First-principles data

| Formula | Space group | System | Functional | Result |
|---|---|---|---|---|
| Dy4NiRh3(001) | Pmmm | - | the study of adsorption in HSE06+D4 (starting from r2SCAN's structures) | HSE06+D4 adsorption energy of oxygen -2.28 eV; HSE06+D4 adsorption energy of nitrogen -1.91 eV; HSE06-D4 adsorption energy of N relative to that of O 0.37 eV |
| BaGaAlO4 | C2 | - | r²SCAN | total magnetic moment per atom 0.0 μ_B/atom |
| HfSn11O24 | Pmmm | - | r²SCAN | E_form -2.0 eV/atom |
| Cu2BeSiTe4 | I-42m | - | HSE06 | Nv*K* for holes (HSE06) 0.8; hole mass mh along the lowest-mass direction with the HSE06 hybrid functional 0.29 m_0; HSE06 hole effective mass along the heaviest direction 0.41 m_0; HSE06 minimum direct VB1–VB2 splitting near the VBM 0.12 eV; assured valence-band Fermi surface complexity factor Nv*K* from HSE06 0.8; assured m*_DOS,h (HSE06) 0.28 m_0 |
| CdInAsS | R3m | - | HSE06+D3 | calculated lowest direct bandgap 1.00 eV; calculated Eg^SOC 0.88 eV; mass density 5.34 g/cm^3; decomposition energy ΔEd (compound minus competing phases) 22 meV per atom |
| Hf2Mn3Ge | P63/mmc | double counting: fixed, kelvin: 600 | r2SCAN+DMFT at 600 K with a fixed double counting | share of the density of states projected onto magnetic ions at the poorer gap edge in dynamical mean-field theory (0 if there is no gap or a wide band sets it) 0.00 % |
| Ba2PdO4 | I4/mmm | - | HSE06 | calculated energy band gap 0.0 eV |
| Mg3InGaO6 | R3m | - | r²SCAN | total magnetic moment per atom 0.0 μ_B/atom |
| zinc molybdate | P-1 | Na_i | r2SCAN, against HSE06's band edges | donor ionization energy 1.28 eV; trap depth of the deepest defect level, relative to the nearest band edge 1.28 eV |
| TiSn2O6 | P42/mnm | - | r²SCAN | bulk modulus B0 217 GPa |
| Sn7TaO16 | C2 | - | r2SCANh | mean atomic volume 12 Å^3/atom |
| Sr4Bi2O | I4mm | - | G0W0@r2SCAN (with r2SCAN's spin-orbit coupling added) | calculated lowest direct G₀W₀ quasiparticle gap including SOC 1.52 eV; calculated energy difference between the lowest direct and fundamental quasiparticle gaps (G₀W₀ including spin–orbit coupling) 0.10 eV |
| CuNi2O4 | Fd-3m | - | r²SCAN | mean atomic volume 10 Å^3/atom |
| MgNi2Pt9 | P4/mmm | - | r²SCAN | mass density 18.04 g/cm^3; decomposition energy ΔEd (compound minus competing phases) 13 meV per atom; cohesive energy 5.45 eV/atom; Fermi-level density of states 1.04 per eV per atom |
| Fe4AlSi3 | R3 | (10-14) surface | r²SCAN | specific surface energy 2.2 J/m^2 |
| Li7O2Cl3 | I4/mmm | - | r²SCAN | bulk modulus B0 49 GPa |